Compound, Case, Method, Mean length of the stretching bonds [Å]
α-cristobalite SiO₂(101) surface with 4.9 single silanol groups per nm², "band of the O-H stretch of hydrogen-bonded OH bonded to Si (one mode per cell) at the reacting site before the step B-O-H* + Hf(NMe2)4 → B-O-Hf(NMe2)3* + HNMe2 (earlier: BCl3 binds at O-H and loses Cl as HCl, then H2O replaces the grafted group's Cl with OH, releasing HCl (twice)), 1.6 nm² supercell", rev-vdW-DF2, 0.981